Simulation summary

* Ag2InS3 in Fdd2: DFT-r2SCAN plasma frequency ωp 1.95 eV, square root of the mean-square Fermi velocity 2.69 ×10⁵ m/s, interconnect figure of merit ρλ 37.0 ×10⁻¹⁶ Ω m², min. plasma freq. 1.68 eV, plasma frequency along the direction where it is highest 2.09 eV, product of resistivity and electron mean free path along the most favourable axis 31.3 ×10⁻¹⁶ Ω m²
* orthorhombic CaPtAl2 in Cmcm: DFT-r2SCAN plasma frequency ωp 4.76 eV, square root of the mean-square Fermi velocity 6.80 ×10⁵ m/s, interconnect figure of merit ρλ 15.4 ×10⁻¹⁶ Ω m², min. plasma freq. 3.71 eV, plasma frequency along the direction where it is highest 5.23 eV, product of resistivity and electron mean free path along the most favourable axis 13.2 ×10⁻¹⁶ Ω m²